Simulation summary

Q: What does PBEsol + non-self-consistent spin-orbit coupling on rescaled r2SCAN geometries give for a freestanding 0.83-nm-thick (110)-oriented thin film of orthorhombic hafnium disilicide [#63] (14-layer slab, Si-terminated on both sides, outermost Si–Si interlayer spacing 0.38 Å before relaxation, transport along [1-10] at 300 K) (remark: not checked against measurements)?
A: The Sharvin conductance per width G_Sh/W at a Fermi-level offset of -0.2 eV is 3.56 G₀/nm, the Sharvin conductance per width G_Sh/W at a Fermi-level offset of -0.1 eV is 3.44 G₀/nm, the Sharvin conductance per width G_Sh/W at a Fermi-level offset of +0.1 eV is 1.99 G₀/nm and the Sharvin conductance per width G_Sh/W at a Fermi-level offset of +0.2 eV is 2.39 G₀/nm.

Q: What does rev-vdW-DF2 give for CH3CH2CH3 adsorbed on the Ir (100) facet (remark: this method missed its lab check on binding energies)?
A: The free energy of adsorption with harmonic vibrational contributions at 200 °C and 10 Pa is 0.61 eV, the free energy of adsorption with harmonic vibrational contributions at 300 °C and 10 Pa is 0.83 eV and the free energy of adsorption with harmonic vibrational contributions at 400 °C and 10 Pa is 1.05 eV.

Q: What does transition-state theory on RPBE with r2SCAN+rVV10's prefactor give for a single Ag adatom on Al(111) under 3% of biaxial tension (remark: not checked against measurements; the prefactor is assumed, and may be tenfold off)?
A: The exchange frequency per pathway with a surface atom at 25 °C is 170000 s⁻¹, the exchange frequency per pathway with a surface atom at 100 °C is 4.3e+06 s⁻¹, the exchange frequency per pathway with a surface atom at 250 °C is 1.7e+08 s⁻¹ and the exchange frequency per pathway with a surface atom at 400 °C is 1.3e+09 s⁻¹.

Task: estimate the PBEsol at r2SCAN's lattice result for a defect pair of H at an interstitial site and an O self-interstitial (H_i–O_i) in cubic yttrium oxide (charge +1, C1 symmetry, local vibrational mode: the highest of 4, mainly a stretch of O-H) (remark: the structure may be metastable in r2SCAN; rough, as the stretch pulls hard on its neighbours).
Answer: wave number within the harmonic approximation 3060 cm-1

Q: What does ωB97M-V//r2SCAN+rVV10 give for the reaction O-InEt2* + H2O → O-InEt(OH)* + C2H6 (co-reactant's ligand exchange; following O-H* + InEt3 → O-InEt2* + C2H6; the grafted In is bonded to one O and one OH of the surface) on hydroxylated wurtzite ZnO(0001), OH_br density = 5.6 nm⁻² (br = bridging) (1.08 nm² surface cell) (remark: not checked against measurements; the polar slab has an unscreened field)?
A: The adsorption energy prior to reaction, negative for binding is -1.31 eV, the overall reaction energy, from separated reactants to separated products is -0.92 eV, the overall reaction energy at the best site found, separated reactants to separated products is -1.06 eV, the product-complex energy relative to the separated reactants (products adsorbed, not yet desorbed) is -1.32 eV and the desorption energy of the gas-phase product is 0.39 eV.

Task: estimate the ωB97M-V//r2SCAN+rVV10 result for NH2 adsorbed on Si(100)-(2×1), with one Br on each dimer atom (coverage 0.85 per nm², intact) (remark: not checked against measurements; at best metastable, as a reacted form is lower in r2SCAN+rVV10; a bond of the surface opens).
Answer: energy of adsorption, negative when adsorption is favorable -1.61 eV

Task: estimate the r²SCAN result for a Ga atom (bonded to 4 O; to 5 O without the defect; 3.90 Å from the defect) at an O vacancy (charge 0; the missing O was bonded to 2 Ga and 1 Zn; nearest metals Ga at 1.5 Å, Ga at 1.7 Å, Ga at 3.5 Å, Ga at 3.6 Å and Zn at 3.6 Å) in amorphous GaZnO_x (Ga/Zn = 1/1) (remark: such values missed their lab check; a learned potential made the glass; includes a lasting rearrangement of the glass).
Answer: ⁷¹Ga C_Q -19.9 MHz and asymmetry η_Q of the quadrupole coupling tensor 0.83

Task: estimate the transition-state theory with Eckart tunneling on PW6B95-D3(BJ)//ωB97X-D3(BJ) result for the homogeneous gas-phase protolytic reaction between SiBr3Cl and HCl producing SiBr2Cl2 and HBr (remark: the same calculation in ωB97M-V missed its lab check on rates).
Answer: log10 k at 100 °C (high-pressure limit, k in cm³ molecule⁻¹ s⁻¹) -35.4, log10 k at 200 °C (high-pressure limit, k in cm³ molecule⁻¹ s⁻¹) -30.7, log10 k at 300 °C (high-pressure limit, k in cm³ molecule⁻¹ s⁻¹) -27.6 and log10 k at 400 °C (high-pressure limit, k in cm³ molecule⁻¹ s⁻¹) -25.4

Task: estimate the HSE result for an As vacancy near the interface of Al2O3 on As-terminated GaAs(001) (3.6 Å into the GaAs from interface 1, the upper As-terminated (001) face of GaAs against Al2O3, at a site bonded to 4 Ga) (remark: one site in one model; a metastable level; the defect moves or rebonds away from this site; not converged with the cell's size; this method missed its lab check; includes rebonding).
Answer: ε_vert(-3→-2) − E_VBM(GaAs) 0.62 eV, reorganisation energy released in charge state -2 after vertical charge transition from -3 0.34 eV and mass-weighted atomic displacement on charge capture or emission, ΔQ (-2/-3) 8.7 amu^½ Å

Q: What does HSE06 on r2SCAN geometries give for an O atom (bonded to 1 In, 1 Ga and 1 Zn at 1.82 to 2.08 Å) in amorphous 4:1:1 indium-gallium-zinc oxide (non-defective cell, melt-quench realization 5) (remark: such values missed their lab check; a learned potential made the glass)?
A: The nuclear quadrupole coupling constant C_Q of ¹⁷O is 4.48 MHz.

Task: estimate the rev-vdW-DF2 on r2SCAN+rVV10 geometries result for the reaction B-O + HCl → B-Cl + H-O of one molecule with one B-O bond in borosilicate glass with four B to 15 Si (modelled as Si30B8O72) (mean over 3 typical bonds) (remark: the same calculation in r2SCAN+rVV10 missed its lab check on reaction energies; the glass is a bond-switching model; at some sites the attacked bond doesn't fully break).
Answer: overall reaction energy from the free gas molecule and guest-free glass to the product (negative if downhill) 0.60 eV

Task: estimate the r2SCAN+rVV10 result for wurtzite GaN with Cr on 8.33% of the cation sites (stress-free, one quasi-random Ga44Cr4N48 cell) (remark: not checked against measurements).
Answer: a lattice parameter 3.184 Å and unit-cell edge c 5.173 Å

Task: estimate the r²SCAN result for a Zn atom (bonded to 4 O; 3.25 Å from the defect) at interstitial H (charge -1; as a hydroxyl; nearest metals Zn at 2.5 Å, Zn at 2.6 Å, Zn at 2.7 Å, Zn at 2.7 Å and Zn at 2.8 Å) in amorphous In-Zn oxide (In:Zn = 1:3) (remark: such values missed their lab check; a learned potential made the glass; it may ionize in a larger cell; metals trap two of the electrons, and in HSE06 such forms are almost never as stable as charge +1; includes a lasting rearrangement of the glass).
Answer: ⁶⁷Zn NMR quadrupolar coupling parameter C_Q -21.8 MHz and asymmetry η_Q of the quadrupole coupling tensor 0.69

Task: estimate the rev-vdW-DF2 result for the reaction Rh(MeCp)(chd)* + H* → Rh(chd)* + MeCpH* on Rh(211) precovered with 11.2 H per nm² (1.78 nm² cell, MeCpH: 1-methylcyclopentadiene, chd: 1,3-cyclohexadiene) (remark: this method missed its lab check on clean surfaces' barriers; the clean surface's value is doubtful; the barrier may be too low, as DFT didn't follow the whole path; only an estimate, as no saddle converged; the clean surface's cell may differ in width).
Answer: transition-state energy relative to that on the clean surface, both referenced to the gas phase 0.94 eV

Task: estimate the r2SCAN with HSE06 band edges result for Pd replacing Si (Pd_Si) in zircon-type hafnium silicate (best-case growth conditions for incorporation, μ_Pd = -0.08 eV and μ_Si = -7.1 eV with the elemental standard states as zero) (remark: not converged with the cell's size; not checked against measurements).
Answer: formation energy at the VBM for charge state +2 2.44 eV, formation energy at the VBM for charge state +1 2.83 eV, formation energy at the VBM for charge state 0 4.26 eV, formation energy at the VBM for charge state -1 6.84 eV, formation energy at the VBM for charge state -2 10.68 eV and formation energy at the VBM for charge state -3 15.78 eV

Q: What does r2SCAN+rVV10 on rescaled r2SCAN geometries give for C bound to the Si vacancy in cubic nickel disilicide [#225] (4-fold Si-coordinated C, one Ni atom transferred from the Ni to the Si sublattice) (remark: not checked against measurements)?
A: The interstitial C–vacancy binding energy without zero-point correction (positive = attractive) is 0.78 eV and the vacancy trap binding energy for the carbon interstitial (attraction positive, r2SCAN ZPVE included) is 0.79 eV.